Ga₃InTe₃S (No. 156), under biaxial strain of +2% in the (0001) plane by r2SCAN+D3(BJ) → strain-induced change in total energy 6.757 meV atom⁻¹, average in-plane stress (σxx + σyy)/2 (tensile > 0) 1.776 GPa
AlGa₂In₂As₅ (No. 160) by DFT-PBEsol → lowest ω_opt(Γ) (< 0 if imaginary) 33.76 cm^-1
InCu₅ (No. 187) by optPBE-vdW → volume 14.4 Å³ per atom
VNi₂PO₇ (No. 8) by DFT-HSE06 → formation energy -2.08 eV atom⁻¹